First-principles data

Formula  Space group  Functional  C44 [GPa]  Isotropic Poisson ratio (VRH)  Longitudinal sound velocity vl (polycrystalline) [km/s]  Transverse sound velocity vt of the polycrystalline aggregate [km/s]  Debye temperature from elastic constants [K]
Pt1 Si2 Y3 Zn3  P-62m  PET-OMAD-S (machine-learned potential)  80.69  0.241  4.926  2.877  358.6